Computed values

Crystal	Case	Method	Remark	Result
CaTiO$_3$ (perovskite, 8 f.u. cell, 1 Mg in place of Ti, 2 La in place of Ca)	lowest-energy config. found, stress = 0, SG P1, pseudocubic a ≤ b ≤ c	r2SCAN+rVV10	not checked against measurements; the perovskite cell's tilts and polarity may come from its cation order; functionals disagree on how polar it is; the cell is polar, so this may be a frozen ferroelectric's response; includes local shifts around the defects	ionic dipole moment per unit volume from formal charges 7.5 μC/cm²
gaseous CFCl2I⁺	doublet, cation of: dichlorofluoroiodomethane	ωB97X-D3(BJ)	-	interatomic distance d(C-F) 1.311 Å; shortest centre–ligand C–Cl bond distance 1.702 Å; longest C–Cl distance from the central atom to a ligand 1.754 Å; interatomic distance d(C-I) 2.205 Å; ∠Cl–C–Cl 115 degrees; smallest Cl–C–F valence angle 112 degrees